crystal	symmetry	system	method	remark	result
Cu (copper)	Fm-3m	ordered Mg-for-Cu substitution (1 per 16 Cu sites), neutral Cu15Mg cell of space group Im-3m, uniaxial tension along [110], other stress components relaxed	GGA-PBEsol	not checked against measurements; earlier instabilities weren't tested	ideal tensile strength (first maximum of the true stress) 4.84 GPa; ε_eng at peak tensile stress 6.9 %; ideal tensile strength change (σ_alloy − σ_host)/σ_host -14.7 %
InAs (indium arsenide)	F-43m	stretched along [210], otherwise unconstrained	RPBE	the same calculation in r2SCAN missed its lab check	ideal tensile strength (first maximum of the true stress) 8.50 GPa
Ni3Si (trinickel silicide)	Pm-3m	Cu3Au-type (L1_2), tensile loading in the [111] direction, zero transverse and shear stresses	GGA-PBEsol	the same calculation in r2SCAN missed its lab check; in r2SCAN an instability sets in before the peak	ideal tensile strength (first maximum of the true stress) 35.6 GPa
Ru (ruthenium)	P63/mmc	ordered Ta-for-Ru substitution (1 per 16 Ru sites), cell formula Ru15Ta, SG P-6m2, charge 0, tensile axis [0001], other σij = 0	GGA-PBEsol	not checked against measurements; earlier instabilities weren't tested; the pure host has one before its peak	ideal tensile strength (first maximum of the true stress) 42.2 GPa; ε_eng at peak tensile stress 11.2 %; ideal tensile strength change (σ_alloy − σ_host)/σ_host -11.4 %
TiSi2 (titanium disilicide)	Cmcm	C49 structure with a < c < b, stretched along [100] under uniaxial stress	RPBE	the same calculation in r2SCAN missed its lab check; in r2SCAN an instability sets in before the peak	ideal tensile strength (first maximum of the true stress) 20.5 GPa
CuZn	Pm-3m	in tension along [111], other stresses relaxed	GGA-PBEsol	the same calculation in r2SCAN missed its lab check; in r2SCAN an instability sets in before the peak	ideal tensile strength (first maximum of the true stress) 16.0 GPa
TaN (tantalum nitride)	P-62m	ε phase, tension parallel to [10-10] under uniaxial-stress conditions	r2SCAN meta-GGA	this method missed its lab check	ideal tensile strength (first maximum of the true stress) 52.1 GPa; normalised ideal strength σid/E 0.113
ZrB2	P6/mmm	AlB2-type structure, in tension along [10-10], other stresses relaxed	r2SCAN meta-GGA	this method missed its lab check	ideal tensile strength (first maximum of the true stress) 30.8 GPa; normalised ideal strength σid/E 0.057
Co (cobalt)	P63/mmc	stretched along [2-1-10], otherwise unconstrained	r2SCAN meta-GGA	the same calculation in PBEsol missed its lab check; the functionals may not fail in the same way; this functional wrongly puts hcp cobalt above fcc, which may make its peak early; the crystal gives way abruptly	ideal tensile strength (first maximum of the true stress) 3.34 GPa
SnO2 (tin dioxide)	P42/mnm	rutile type, tensile loading in the [100] direction, transverse and shear stresses relaxed	RPBE	the same calculation in r2SCAN missed its lab check; in r2SCAN an instability sets in before the peak	ideal tensile strength (first maximum of the true stress) 18.2 GPa
defect-free fcc Ir	-	pulled perpendicular to (112) at 0 K, transverse strains and shear held at zero, in the smallest cell, which rules out slip	RPBE	not checked against measurements	theoretical tensile strength (peak normal stress) 44.4 GPa
Si	P63/mmc	hexagonal-diamond structure, in tension along [10-10], other stresses relaxed	r2SCAN meta-GGA	this method missed its lab check	ideal tensile strength (first maximum of the true stress) 21.7 GPa; normalised ideal strength σid/E 0.119
BAs	F-43m	under a constant hydrostatic pressure of 4 GPa, in tension along [111], other stresses relaxed, stress and strain counted from the hydrostatic state	r2SCAN meta-GGA	not checked against measurements	ideal tensile strength (first maximum of the true stress) 32.7 GPa; ε_eng at peak tensile stress 15 %
W	Im-3m	ordered alloy with Nb on 1 of 16 W sites, neutral W15Nb cell of symmetry Pm-3m, in tension along [100], other stresses relaxed	GGA-PBEsol	not checked against measurements; earlier instabilities weren't tested	ideal tensile strength (first maximum of the true stress) 30.2 GPa; ε_eng at peak tensile stress 15 %
Zr (zirconium)	P63/mmc	stretched along [2-1-10], otherwise unconstrained	RPBE	the same calculation in r2SCAN missed its lab check	ideal tensile strength (first maximum of the true stress) 3.18 GPa
Y2O3 (yttrium oxide)	Ia-3	bixbyite structure, uniaxial tension along [110], other stresses relaxed	GGA-PBEsol	the same calculation in r2SCAN missed its lab check	ideal tensile strength (first maximum of the true stress) 18.6 GPa
AlSb (aluminum antimonide)	F-43m	stretched along [110], otherwise unconstrained	r2SCAN meta-GGA	this method missed its lab check	ideal tensile strength (first maximum of the true stress) 10.8 GPa; normalised ideal strength σid/E 0.126
CoAl (cobalt aluminide)	Pm-3m	uniaxial tension along [111] superimposed on a constant hydrostatic pressure of 4 GPa, other stress components relaxed, stress and strain relative to the hydrostatic state	GGA-PBEsol	not checked against measurements	ideal tensile strength (first maximum of the true stress) 32.3 GPa; ε_eng at peak tensile stress 25 %
the Σ3 (112)[1-10] symmetric tilt grain boundary in CsCl-type NiAl	-	pulled along its normal at 0 K with the lateral lattice held, 44-site bicrystal 4.0 Å across at its narrowest with boundaries 13 Å apart, 450 eV cutoff	RPBE	not checked against measurements; usually a few % past an instability	theoretical tensile strength (peak normal stress) 20.3 GPa
Sn (tin)	I41/amd	β-tin-type (A5) structure, tensile loading along [100] with all remaining stresses relaxed to zero	RPBE	the same calculation in r2SCAN missed its lab check; so low a stress is rough, and there may be a later peak; the structure may change to another form before the highest stress; the functionals may not fail in the same way; the crystal gives way abruptly	ideal tensile strength (first maximum of the true stress) 0.10 GPa
WSe2	P63/mmc	2H polytype, in tension along [10-10], other stresses relaxed	rev-vdW-DF2	the same calculation in r2SCAN+rVV10 missed its lab check	ideal tensile strength (first maximum of the true stress) 22.8 GPa
RuO2 (ruthenium dioxide)	P42/mnm	rutile type, tensile loading in the [001] direction, transverse and shear stresses relaxed	RPBE	the same calculation in r2SCAN missed its lab check; in r2SCAN an instability sets in before the peak	ideal tensile strength (first maximum of the true stress) 45.8 GPa
CdSe	F-43m	in tension along [110], other stresses relaxed	GGA-PBEsol	the same calculation in r2SCAN missed its lab check	ideal tensile strength (first maximum of the true stress) 5.24 GPa
NiSi2 (nickel disilicide)	Fm-3m	cubic fluorite phase, [100] tensile loading, zero lateral and shear stresses	GGA-PBEsol	the same calculation in r2SCAN missed its lab check; in r2SCAN an instability sets in before the peak	ideal tensile strength (first maximum of the true stress) 32.3 GPa